Simulation summary

1. triclinic C6H10Cl4N4Pd [P-1]: HSE06+D3(BJ) (remark: doubtful) mh* (harmonic average over directions) 4.239 m_e